DFT results

| compound | space group | system | functional | electron band mass [mₑ] |
|---|---|---|---|---|
| Ga4Al4P3As5 | Pm | -1.6% uniaxial strain along [010] | DFT-r2SCAN | 0.35 |
| SnGeSi$_2$O$_8$ | Cmmm, No. 65 | 20 GPa | DFT-PBEsol | 0.35 |